formula & space group & case & theory & calculated E$_{LUMO}$ − E$_{HOMO}$ [eV] \\
\hline
GeSb$_{2}$Se$_{2}$Te$_{2}$ & R3m, No. 160 & gallium at the germanium position, site fraction 1/4 & LDA & 0.000 \\
Al$_{4}$Ga$_{4}$In$_{4}$Sb$_{11}$As & P3m1, No. 156 & - & PBEsol & 0.000 \\
stannite Cu2CdSnSe4 & I-42m & neutral Sn interstitial, 32-atom cell & PW91 & 0.000 \\
GaInPAs & P3m1, No. 156 & neutral vacant arsenic site (next to 3 Ga and 1 In), 32 atoms per supercell & PBEsol & 0.000 \\
Ga4Al2P3Sb3 & P-4m2 & neutral P vacancy (next to 2 Al and 2 Ga), 24-atom cell & PBE & 0.000 \\
Zn$_{3}$Mg$_{2}$O$_{5}$ & R3m, No. 160 & arsenic at the oxygen position (site 3 of 5), site fraction 1/20 & PBE & 0.000 \\
wurtzite indium(III) nitride & - & cadmium at the indium position, site fraction 1/18 & revPBE & 0.000 \\
Ag2Ta8O21 & C2/m & neutral Ta vacancy (site 1 of 4), 31-atom cell & revTPSS & 0.000 \\
Zr$_{3}$HfO$_{8}$ & Immm, No. 71 & palladium at the zirconium position (site 1 of 2), site fraction 1/6 & HSE06@PBE & 2.596 \\
Ca$_{2}$Mg$_{4}$AsBi$_{3}$ & P3m1, No. 156 & indium at the magnesium position (site 3 of 4), dopant: In, 25% & PBEsol & 0.000 \\
GeSn$_{5}$N$_{8}$ & F-43m, No. 216 & neutral vacant nitrogen site (next to 1 Ge and 3 Sn), 28 atoms per supercell & PBEsol & 0.000 \\
GaIn$_{3}$N$_{4}$ & R3m, No. 160 & neutral indium self-interstitial, 32 atoms per supercell & r2SCAN+D3(BJ) & 0.000 \\